crystal; space group; case; functional; remark; result
baddeleyite (ZrO2); -; N_O–Ta_Zr complex, charge -1, spin 1/2, on the O site with 4 Zr at a mean 2.21 Å, about C1 symmetry, nucleus: Zr with 7 O at 2.05 to 2.29 Å, 3.48 Å from the atom with the most spin; HSE06; -; "net spin on the atom (in its Voronoi cell) 0.008 electrons; net s spin on the atom (in its PAW sphere) 0.002 electrons; net d spin on the atom (in its PAW sphere) 0.006 electrons"
β-Si3N4(0001) with 6.0 NH2 and 6.0 NH per nm²; -; etch step (*N)2(*NH)Si(CH3) + HCl(g) → (*N)2(*NH)SiCl + CH4(g) (HCl replacing CH3), 1.50 nm² cell; transition-state theory on HSE06-D3(BJ)//r2SCAN+rVV10 with a CCSD(T) cluster correction; "r2SCAN+rVV10 missed its lab check on barriers; a higher saddle may lie on the way; a proton is already shared or passed in the adsorbed state; the saddle may be that of another motion; this method's largest rise lies between other states"; "log10 of the rate constant of crossing the barrier in s⁻¹ (from the adsorbed state, 25 °C) -20.5; log10 of the rate constant of crossing the barrier in s⁻¹ (from the adsorbed state, 250 °C) -5.5; log10 of the rate constant of crossing the barrier in s⁻¹ (from the adsorbed state, 600 °C) 2.5"
a-InZnO (In:Zn = 5:1); -; "O atom (bonded to 3 In; 3.03 Å from the defect) at two interstitial H from a split H2 (charge 0; as one H on metal and a hydroxyl; the metals nearest to either H are In at 1.8 Å, Zn at 2.3 Å, Zn at 2.4 Å, In at 2.8 Å and In at 2.8 Å)"; r2SCAN; "such values missed their lab check; a learned potential made the glass"; "quadrupole coupling C_Q of ¹⁷O 7.94 MHz; field-gradient asymmetry η 0.31"
wurtzite ZnO; -; N_O–Si_Zn complex, charge +1, Cs symmetry, local vibrational mode: the 3rd highest of 10, mainly a stretch of O-Si; RPBE at r2SCAN's lattice; its lab check passed, but had no case like this; harmonic wavenumber 761 cm-1
reaction Zr(N(CH3)2)* → Zr* + N(CH3)2* on Al-terminated D023-ZrAl3(110); -; -; optB88-vdW//rev-vdW-DF2; "the same calculation in rev-vdW-DF2 missed its lab check; the barrier may be too low, as DFT didn't follow the whole path; an earlier saddle may be higher"; activation barrier from the adsorbed reactant 0.96 eV
Si(100)-(2×1), with one H on each dimer atom, then modified (H replaced by I: 0.8 per nm²); -; recoil ejection of SiI from the surface, kick along the outward normal to the group SiI as a whole, which has 3 Si-Si bonds to the surface and whose Si lies 2.29 Å below the highest atom, 1.18 nm² cell at 0 K, one trajectory after a recoil of 33.0 eV; r2SCAN molecular dynamics; -; "greatest force pulling the SiI back 4.56 eV/Å; rise of the SiI at the greatest force 1.14 Å; angle of its flight from the normal (as the SiI comes clear) 4 degrees; kinetic energy of its lateral motion (as the SiI comes clear) 0.08 eV; kinetic energy of its rotation and vibration (as the SiI comes clear) 0.46 eV; kinetic energy of the slab (as the SiI comes clear) 0.61 eV"
single hydrogen atom substituted into the titanium lattice 2.2 Å beneath the (0001) face; -; H in a side position in the vacancy, including vacancy formation; rev-vdW-DF2; "magnetic, but relaxed without spin; a whole plane shifted sideways, so it may depend on the slab's size; metastable, as a structure with a displaced host atom lies over 1 eV lower"; "height of H above the clean surface's top atoms -1.33 Å; displacement of H from the lattice site 1.15 Å; distance from H to the nearest Ti 1.88 Å; Bader charge of H -0.69 e; largest displacement of a host atom 0.83 Å"
α-quartz SiO2; -; C_Si–Na_i complex, charge 0, spin 1/2, about C1 symmetry, nucleus: Na with 6 O at 2.10 to 2.77 Å, part of the defect, 2.91 Å from the atom with the most spin; DD-PBE0 on HSE06 geometries; the isotropic part lacks core polarization; "isotropic ²³Na hyperfine coupling a 7.91 MHz; axial ²³Na hyperfine coupling b (A∥ = a + 2b) 0.81 MHz"
HF-induced splitting of Cd(OH)(H2O)2-SeH (CdSe model cluster) at its Cd–Se bond under aqueous conditions; -; 3 additional explicit water molecules, 1 M etchant, pathway in which the metal first binds the incoming group; LC-ωPBE-D3(BJ)/SMD//B3LYP-D4; "this method missed its lab check; includes the metal's uptake of water; the metal may hold too few waters"; "Gibbs energy of the reactant complex relative to the separated reactants (25 °C) -41.3 kJ/mol; Gibbs energy of the first transition state relative to the separated reactants (Cd-F forms, 25 °C) -28.0 kJ/mol; Gibbs energy of the intermediate relative to the separated reactants (with the bond whole and a new group other than water on the metal, 25 °C) -41.2 kJ/mol; Gibbs energy of the second transition state relative to the separated reactants (Cd-O forms and Cd-Se breaks, 25 °C) 23.8 kJ/mol; Gibbs energy of the product complex relative to the separated reactants (25 °C) 8.5 kJ/mol"
alpha-Bi2Te3; -; Ca_Bi center; DD-RSH-CAM + a hydrogenic model with r2SCAN's band mass; "spin-orbit coupling matters here, and is left out; this method missed its lab check"; "transition level above valence band (0/-1) 0.00 eV; transition level below conduction band (0/-1) 0.70 eV"
fcc Al Σ9 (221)/[1-10] symmetric tilt GB with Ga substituted for Al; -; one Ga per 0.48 nm² of grain boundary, 0 K tensile test along the boundary normal without Poisson contraction, 80-site bicrystal, smallest width 5.6 Å, boundary separation 14 Å, strain referenced to the pristine bicrystal length, tensile positive; PBEsol; a rearranged structure's, as it has already given way in part; "normal stress (at 21% strain) 8.5 GPa; normal stress (at 24% strain) 7.7 GPa; normal stress (at 27% strain) 8.6 GPa; normal stress (at 30% strain) 9.6 GPa; normal stress (at 30.75% strain) 9.7 GPa"
VN; P-6m2, hexagonal; interstitial Ir (Ir_i) diffusion; optB86b-vdW on r2SCAN geometries; "not checked against measurements; a lower path may be missing"; "migration barrier (along [001]) 0.93 eV; upper bound on the migration barrier (in all three dimensions) 1.21 eV; solution energy at the highest saddle (against bulk Ir) 14.13 eV"
vitreous InGaZnO4; -; reaction Zn-O + H2S → Zn-SH + H-O of one molecule with one Zn-O bond, at one 2 Å bond picked for a low transition state, with the attacked Zn bonded to 4 O, and the leaving O to 1 Ga, 2 Zn and 1 In at angles of 111°, 120° and 122° to the bond, with the molecule beside it, before it reacts; r2SCAN+rVV10; "a learned potential made the glass; other bonds change too"; "distance from the attacked Zn to the leaving O 2.70 Å; distance from the attacked Zn to the molecule's S 3.36 Å; distance from the molecule's S to the transferred H 1.37 Å; distance from the leaving O to the transferred H 2.07 Å"
gas-phase reaction GaH2(CH3) + H2 → GaH3 + CH4; -; -; PBE0-D3(BJ)//ωB97X-D3(BJ); -; reaction enthalpy at 298 K -25.3 kJ/mol
hexagonal GaN (P63mc) with Zr substituting for 2.78% of the Ga atoms (1.2×10²¹ cm⁻³); -; periodically doped with neutral impurities, r2SCAN cell parameters from before doping, excluding SOC; HSE06 on r2SCAN geometries; this method missed its lab check; "rise of the absorption edge (undoped host with as many electrons in rigid bands) 1.528 eV; optical effective mass (undoped host with as many electrons in rigid bands) 0.446 m_e; unscreened plasma energy (undoped host with as many electrons in rigid bands) 1.94 eV"
amorphous indium gallium zinc oxide with an atomic ratio of In:Ga:Zn = 1:1:2; -; "H atom (neighbours In at 1.80 Å (which has 5 O); nearest O at 2.41 and 2.67 Å) at an O vacancy with one H 4.0 Å away (charge 0; as H on metal; the missing O was bonded to 2 In and 2 Zn; the metals nearest to the vacant site are Ga at 1.8 Å, In at 2.0 Å, Zn at 2.1 Å, Zn at 2.8 Å and Zn at 3.3 Å)"; HSE06 on r2SCAN geometries; "not checked against measurements; a learned potential made the glass; this form is never the stable one in HSE06"; "isotropic ¹H hyperfine coupling 11 MHz; principal ¹H hyperfine value (smallest in size) 9.7 MHz; principal ¹H hyperfine value (middle in size) 10.5 MHz; principal ¹H hyperfine value (largest in size) 12.9 MHz"
wurtzite ZnO with Na on 16.7% of the cation sites and In on 16.7% of the cation sites; -; stress-free, one quasi-random Zn32Na8In8O48 cell, uniform polarization reversal through the layered hexagonal structure; HSE06 on r2SCAN+rVV10 geometries; not checked against measurements; switching barrier 49.0 meV per formula unit
Cu3Al; Pmmn; free-standing 1.34 nm thick (001) film, with the a axis shorter than b, 12 atomic layers, both faces Al/Cu-terminated and cut 0.77 Å above the next Cu layer, 300 K, current along [100]; r2SCAN; not checked against measurements; "ballistic conductance per width 15.0 G₀/nm; ballistic conductance per cross-sectional area 0.867 ×10¹⁵ S/m²; ratio to the bulk's ballistic conductance per area 0.825; ratio to the bulk's conductivity (at the same constant relaxation time) 0.797"
dimerized Si0.5Ge0.5(100)-(2×1) with all dimer atoms singly capped by hydrogen; -; etch step (*Ge)(*Si)(*SiH)Ge(OH) + H2O(g) → (*Ge)(*Si)Ge(OH)2 + *SiH2 (H2O breaking the Ge-Si dimer bond), Ge site, starting neighbours O 1.81 Å, Si 2.40 Å, Si 2.48 Å, Ge 2.45 Å, the 2.48 Å bond breaks, 1.22 nm² surface cell; rev-vdW-DF2//r2SCAN+rVV10; "r2SCAN+rVV10 missed its lab check on barriers; one random arrangement of the alloy"; "activation barrier (from the adsorbed state) 1.31 eV; transition-state energy (relative to the separated reactants) 0.85 eV; reverse barrier 1.16 eV"
Mo; Im-3m, cubic; gallium atoms randomly occupying molybdenum lattice sites, 12.0 defects per 100 lattice sites; PBEsol; -; density of states at the Fermi level 0.60 states/(eV atom)
reaction Ni(CH2CHCH2)(Cp)* → Ni(Cp)* + CH2CHCH2* on Ni-terminated δ-Ni2Si(100) (axes b < a < c) precovered with 7.6 H per nm²; -; surface cell area 1.05 nm²; RPBE//rev-vdW-DF2; "the layer rearranges into a higher form than its reference, and a lower one may exist; an adsorbate's ring lies on the surface, and has nearly left its metal; close to its periodic image, so may depend on the cell's size; a lower path may have been missed; only an estimate, as no saddle converged; the reactant is unbound in this method, so this means little"; activation barrier from the adsorbed reactant 0.21 eV
CoSi2; Fm-3m; fluorite-type structure, in shear on (110) along [001], other stresses relaxed; r2SCAN; -; shear modulus (at small strain) 104 GPa
Al(001)/P4mm-BaTiO3(001)/Al(001) junction in short circuit; -; 16 cation planes thick, ending in TiO2 below and BaO above, fcc Al strained to fit the film, started as one domain, polarized toward the top interface, polarity named as it started; RPBE on r2SCAN+rVV10 geometries; "the same calculation in HSE06 missed its lab check; the film split into two opposed domains, so its polarization and field are only means; an electrode reconstructed; carriers spilled into the film in r2SCAN+rVV10, so barriers and fields reflect a pinned band edge, not the interface; rough, as the potential in the film isn't linear"; "electron barrier (interface that the polarization points away from) -0.21 eV; electron barrier (interface that the polarization points toward) -0.59 eV; hole barrier (interface that the polarization points away from) 2.04 eV; hole barrier (interface that the polarization points toward) 2.42 eV"
near-interface oxygen vacancy in the Al2O3/As-terminated GaAs(001) stack; -; a-Al2O3, 1.8 Å from interface 1 = upper As-terminated GaAs(001) surface in contact with Al2O3, 3×Al coordination; HSE06; "one site in one model; one charge is only metastable; the glass itself may hold the carrier; this method missed its lab check; includes rebonding"; "vertical level above valence band of GaAs (charge -1 to 0) 0.41 eV; relaxation energy after the vertical transition (charge -1 to 0) 1.10 eV; mass-weighted displacement ΔQ between the charge states (0/-1) 8.0 amu^½ Å"